LDA gives the NbOI2-type NbOBr2 monolayer (at -2% strain along the metal-oxygen chain axis with the other axis held, in a form with no polar shift, on the polar form's lattice) (remark: not checked against measurements; it has no polar well) an energy relative to the polar form of 0.0 meV per 8-atom cell.